the gas-phase protolysis Ir(acac)(cod) + HN(CH3)2 → Ir(N(CH3)2)(cod) + Hacac, Hacac: acetylacetone (enol), acac: acetylacetonate, cod: 1,5-cyclooctadiene by collision-limit rate theory on PW6B95-D3(BJ)//ωB97X-D3(BJ) (remark: the same calculation in ωB97M-V missed its lab check on rates; no saddle was found, and the real rate may be far lower) → base-10 logarithm of an upper limit to the limiting high-pressure rate constant k$_{∞}$ in cm³ molecule⁻¹ s⁻¹ at 100 °C -30.6, base-10 logarithm of an upper limit to the limiting high-pressure rate constant k$_{∞}$ in cm³ molecule⁻¹ s⁻¹ at 200 °C -25.8, base-10 logarithm of an upper limit to the limiting high-pressure rate constant k$_{∞}$ in cm³ molecule⁻¹ s⁻¹ at 300 °C -22.6, base-10 logarithm of an upper limit to the limiting high-pressure rate constant k$_{∞}$ in cm³ molecule⁻¹ s⁻¹ at 400 °C -20.4